hcp Sc (P63/mmc) (P = 4 GPa) was studied in DFT-PBE, where its density of states within about 0.2 eV of the Fermi energy equals 1.793 states/eV per atom and its mean Fermi velocity ⟨v_F⟩ equals 2.636 10⁵ m/s.